DFT results

| formula | symmetry | theory | largest atomic moment [μB] | magnetisation [T] | size of the spin polarisation at Fermi level [%] | lead of parallel spins over the best other order [meV per magnetic atom] |
|---|---|---|---|---|---|---|
| monoclinic FeTe₂ | C2/m | r2SCAN+rVV10 | 2.81 | 0.00 | 0.00 | -31 |